Simulation summary

With r2SCAN+rVV10, we obtain for AgAl2CuS4 (I-42m) an enthalpy of formation of -1.0 eV/atom.